With DFT-HSE06, we obtain for PbCaK$_2$Br$_6$ (R3) (remark: without LO-TO splitting) a highest zone-center phonon of 173 cm-1.
Calculations on Ga$_5$FeHf (P4/mmm) with HSE12s yield a density of states within about 0.2 eV of the Fermi level of 0.263 states/eV per atom.
Calculations on Zr5TiSi4 (P4/m) with HISS yield a calculated band gap of 0.00 eV.
With DFT-PBEsol, we obtain for HfGeO$_4$ (Cmmm) a formation energy of -2.62 eV/atom.
Calculations on GaZn$_2$SrSi (I4mm) (+1.6% [100] uniaxial strain) with MACE-MPA-0 (machine-learned potential) (remark: without LO-TO splitting) yield a highest zone-center phonon of 292 cm-1.
Calculations on C54 TiSi2 (Fddd) with HSEsol yield a lowest optical phonon at the zone centre (negative if imaginary) of 198.9 cm⁻¹.
With r2SCAN+D3(BJ), we obtain for ordered Cd$_{0.25}$Hg$_{0.75}$O (Pm) (+2% equibiaxial strain in (010), other strain components zero) a lowest optical phonon at the zone centre (negative if imaginary) of 14.47 cm⁻¹.
With PET-MAD-S 1.6 (machine-learned potential), we obtain for CuRhZnSi (F$\bar{4}$3m) a lowest optical phonon at the zone centre (negative if imaginary) of 136.9 cm⁻¹.